Calculated properties

Q: What does DFT-r2SCAN give for SnAu2F8 (P-1, #2)?
A: The non-SOC r2SCAN band gap is 1.93 eV.

Task: estimate the r2SCAN+rVV10 result for La5RuTe4 (I4/m).
Answer: theoretical bandgap 0.0 eV